Simulation summary

- PbClBr (Pnma): DFT (LDA) theoretical band gap 3.25 eV